[WC] monoclinic AgCu6Ni (Pm), neutral B interstitial (B(i)), vs. pure elements, 32 atoms/cell (remark: doubtful: it includes the strain energy of another functional's geometry): defect formation energy = 0.61 eV
[r²SCAN+rVV10] tetragonal CoNi (I41/amd), Ir replacing Co (Ir(Co)), 1/16 substitution: D(E) averaged from about 0.4 eV below to about 0.4 eV above EF = 0.823 states/eV per atom, spin polarization near EF = -65.01 %, total magnetic moment per cell = 39.96 Bohr magnetons, maximum local spin moment = 1.998 Bohr magnetons
[rVV10] orthorhombic iodosyl trifluoride (IOF3) (P212121), Sn replacing I (Sn(I)), 25% Sn-doped: total magnetic moment per cell = 1 Bohr magnetons, maximum local spin moment = 0.195 Bohr magnetons
[hybrid DFT (HSE06)] trigonal Ni2Pt7 (P-31m): calculated electronic band gap = 0.00 eV
[HISS] rhombohedral BiSSc2 (R-3m), Cl replacing S (Cl(S)), 1/7 substitution: D(E) averaged from about 0.4 eV below to about 0.4 eV above EF = 0.338 states/eV per atom
[DFT (PBEsol)] rhombohedral AsMo3P2 (R32): ΔEf = -0.58 eV/atom
[hybrid DFT (HSE06)] tetragonal Ga4Rh5Ti (P4/mmm): calculated electronic band gap = 0.00 eV
[hybrid DFT (HSE06)] trigonal GeHfMo (P31m), W replacing Hf (W(Hf)), 1/9 substitution: substitution energy = 1.67 eV
[DFT (PBEsol)] hexagonal HfMo2N3 (P6322), (10-10) slab, 13.0 Å thick layer: calculated electronic band gap = 0.00 eV
[DFT (r2SCAN)] hexagonal As4Rh6Sr (P-6m2), neutral antisite As on the Rh sublattice (As(Rh)) (12-fold site), calculated in a cell of 33 atoms: mean radial displacement of the defect's first coordination shell (positive outward) = 0.037 Å, maximum atomic displacement in the host lattice = 0.176 Å
[hybrid DFT (HSE06)] monoclinic AlAs2Ga5P4 (Pm), N replacing P (N(P)) (site 1 of 4), 1/8 substitution: calculated largest Eg near the Fermi energy = 0.754 eV, calculated HOMO-LUMO gap = 0.754 eV
[MACE-MPA-0 (machine-learned potential)] monoclinic Ag3CoCu2 (C2/m): K0 = 107 GPa
[PET-OMAD-S (machine-learned potential)] monoclinic Au4Mg4Pd5 (C2/m): K0 = 126 GPa
[DFT (PBEsol)] inverse Heusler CoMn2Sb: atomic volume = 12.8 A^3/atom
[TASK] MgHfAs2, (11-20) film, about 8 Å thick (on the ordered crystal's own axes): conduction band minimum below the vacuum level = 3.83 eV
[HSEsol] trigonal As3In6P2Sb (P3m1), Sn replacing P (Sn(P)) (site 1 of 2), 1/6 substitution: D(E) averaged from about 0.4 eV below to about 0.4 eV above EF = 0.380 states/eV per atom
[SevenNet-0 (machine-learned potential)] tetragonal Mo3Nb5 (P4/mmm) (remark: without LO-TO splitting): highest optical phonon frequency at Γ = 204 1/cm
[MS-PBEl] tetragonal Cu2O2S2Sr2Zn (I4/mmm), (100) slab, 4.0 Å thick layer: ionisation energy = 1.87 eV
[PET-OMat-S (machine-learned potential)] Sc7NiI12 (R-3), neutral Sc interstitial, 40-atom cell, from the pure elements: defect formation energy = 1.11 eV
[hybrid DFT (HSE06)] monoclinic CuGa3Ti3 (C2/m), neutral vacancy on the Ti sublattice (V(Ti)) (next to 3 Cu, 6 Ga and 4 Ti), calculated in a cell of 42 atoms: D(E) averaged from about 0.4 eV below to about 0.4 eV above EF = 0.499 states/eV per atom
[HISS] monoclinic AuNiSn3 (P21/c), (001) slab, 8.4 Å thick layer: vacuum work function = 4.41 eV
[DFT (PBEsol)] hexagonal Al3Hf2Ru (P63/mmc): ΔEf = -0.57 eV/atom
[DFT (PBEsol)] Hf2Zr5MoC4N4 (Fmm2), close pair: D(E) averaged from about 0.4 eV below to about 0.4 eV above EF = 0.276 states/eV per atom
[hybrid DFT (HSE06)] YSc2S3 (P-3m1), (10-10) surface, 12.9 Å film: calculated electronic band gap = 0.00 eV
[hybrid DFT (HSE06)] monoclinic MoNiRu (P21/m), (010) slab, 8.4 Å thick layer (remark: doubtful: it includes the strain energy of another functional's geometry): surface energy σ = 2.69 J m⁻²
[DFT (LDA)] C15 Cr2Ta, Mo replacing Ta (Mo(Ta)), 1/8 substitution: D(E) averaged from about 0.4 eV below to about 0.4 eV above EF = 1.156 states/eV per atom
[DFT (r2SCAN)] orthorhombic AgS2Y (Pnma), neutral Y self-interstitial (Y(i)), vs. pure elements, 32 atoms/cell: defect formation energy = -0.28 eV
[hybrid DFT (HSE06)] gallium monoxide (GaO), (110)-oriented film, roughly 9 Å in thickness, outermost Ga sites occupied by In (remark: doubtful: a missing or small moment may come from starting with too little spin, or none): calculated electronic band gap = 0.00 eV
[DFT (r2SCAN)] cubic FeO6RuSr2 (Fm-3m): transverse sound velocity vt of the polycrystalline aggregate = 3.997 km/s, Debye temperature from elastic constants = 576.1 K
[hybrid DFT (HSE06)] rhombohedral O6SbSr2Y (R-3), (11-20) slab, 5.9 Å thick layer: calculated electronic band gap = 3.96 eV
[PET-OMAD-S (machine-learned potential)] rhombohedral AlAs3Ga4N2 (R3m): K0 = 91 GPa
[hybrid DFT (HSE06)] hexagonal lithium arsenide (Li3As) (P63/mmc), (0001) slab, 15.6 Å thick layer: ionisation energy = 3.29 eV